## decomposition of the NO adsorbate to N and O adatoms on rhodium (100)
RPBE//rev-vdW-DF2 results
E<sub>a</sub> from the adsorbed reactant: 0.75 eV

## surface dissociation step HCN* + * → CN* + H* on Al/Ru-terminated RuAl(110)
RPBE//rev-vdW-DF2 results
E<sub>a</sub> from the adsorbed reactant: 0.90 eV
transition-state energy relative to the gas-phase reactant: -0.58 eV